A surface Ru atom (bonded to 9 Ru, and to O of the adsorbate; 1.2 Å below the adsorbate-free surface's top heavy atom) beside reacted N2O (split into N2 (on Ru) and O (on Ru)) on Ru(0001), with a quarter layer of O in hcp hollows (2×2) (coverage 0.99 per nm²) was studied in PBEsol ΔSCF on r²SCAN+rVV10 geometries (remark: other products may be lower), where its Ru 3d5/2 core-electron binding energy (CEBE) from EF on a scale anchored to one measured line equals 279.88 eV and its Ru 3d5/2 core-level shift with respect to the substrate line equals -0.11 eV.